Calculated properties

Task: estimate the DFT (PBEsol) result for a Cu2SrSb2(100) slab (space group P4/nmm) (4.5 Å film).
Answer: density of states N(E) averaged over approximately EF ± 0.2 eV 0.406 states/eV per atom

Q: What does DFT (PBEsol) give for a (110)-oriented slab of SnAuNi2 (about 9 Å thick, with Si for the outermost Sn)?
A: The density of states N(E) averaged over approximately EF ± 0.2 eV is 0.692 states/eV per atom.

Q: What does MS2 give for a (111) film of Au (about 7 Å thick, with Fe for the outermost Au)?
A: The density of states N(E) averaged over approximately EF ± 0.2 eV is 1.557 states/eV per atom, the degree of spin polarisation around EF is -81.09 % and the largest single-site spin moment (m_max) is 3.172 μB.

Q: What does DFT (r2SCAN) give for an ordered Ge0.5SiSn0.5C(11-20) slab (space group P3m1) (5.2 Å film)?
A: The density of states N(E) averaged over approximately EF ± 0.2 eV is 0.295 states/eV per atom.

Task: estimate the vdW-DF-cx result for a 2D sheet of VMoWS6 (space group Cm) (1 layer).
Answer: density of states N(E) averaged over approximately EF ± 0.2 eV 0.447 states/eV per atom

Q: What does DFT (LDA) give for a CoTi(110) slab (space group Pm-3m) (16.6 Å film) (remark: doubtful)?
A: The density of states N(E) averaged over approximately EF ± 0.2 eV is 1.134 states/eV per atom.

Q: What does PW91 give for an ordered TiSi0.5Ge1.5(100) slab (space group C2) (4.3 Å film)?
A: The density of states N(E) averaged over approximately EF ± 0.2 eV is 0.791 states/eV per atom.

Q: What does DFT (PBE) give for a (100) slab of gallium(III) antimonide (GaSb) (space group I-4m2) (8.2 Å film)?
A: The density of states N(E) averaged over approximately EF ± 0.2 eV is 0.426 states/eV per atom.

Task: estimate the rev-vdW-DF2 result for the (010) surface of ZrTiNbN3 (space group Imm2) (8.8 Å film).
Answer: density of states N(E) averaged over approximately EF ± 0.2 eV 0.491 states/eV per atom

Q: What does DFT (r2SCAN) give for a (001)-oriented slab of AgMg2 (about 10 Å thick, with Zn for the outermost Mg) (remark: doubtful)?
A: The density of states N(E) averaged over approximately EF ± 0.2 eV is 0.280 states/eV per atom.

Task: estimate the DFT (PBEsol) result for a CGeSi4(010) slab (space group Imm2) (5.4 Å film).
Answer: density of states N(E) averaged over approximately EF ± 0.2 eV 0.446 states/eV per atom

Task: estimate the DFT (PBEsol) result for a SnCu3(0001) slab (space group P63/mmc) (4.2 Å film).
Answer: density of states N(E) averaged over approximately EF ± 0.2 eV 0.518 states/eV per atom

Q: What does DFT (PBEsol) give for the (001) surface of FeB (space group Pnma) (7.9 Å film)?
A: The density of states N(E) averaged over approximately EF ± 0.2 eV is 0.666 states/eV per atom, the degree of spin polarisation around EF is -46.78 % and the largest single-site spin moment (m_max) is 1.792 μB.

Q: What does DFT (PBEsol) give for a Sn4Pt(110) slab (space group Ccce) (11.2 Å film)?
A: The density of states N(E) averaged over approximately EF ± 0.2 eV is 0.447 states/eV per atom.

Task: estimate the DFT (PBE) result for a δ′-dititanium nitride(001) slab (space group I41/amd) (8.8 Å film).
Answer: density of states N(E) averaged over approximately EF ± 0.2 eV 0.549 states/eV per atom

Task: estimate the DFT (r2SCAN) result for an AlCu(11-20) slab (space group R-3m) (6.9 Å film) (remark: doubtful).
Answer: density of states N(E) averaged over approximately EF ± 0.2 eV 0.326 states/eV per atom